Simulation summary

Within transition-state theory on optB88-vdW//r2SCAN+rVV10, the reaction [C4H7O2]* + Hf(NMe2)4 → NMe2* + [C4H7O2]Hf(NMe2)3* (Hf(NMe2)4 = tetrakis(dimethylamido)hafnium) at a full inhibitor layer of butanoic acid (bound by nPrCOOH + OH* → C4H7O2* + H2O; 5.0 per nm²), less one molecule per cell, on amorphous HfO2 with 6.7 OH/nm² (1.19 nm² cell, gas at 10 Pa) (remark: not checked against measurements; a higher saddle may lie on the way; from a constrained structure, not a true saddle; one patch of a glass that a learned potential made; with estimated vibrations) is found to have a lg(k/s⁻¹) for the reaction starting from the adsorbed state, 250 °C of -21.8.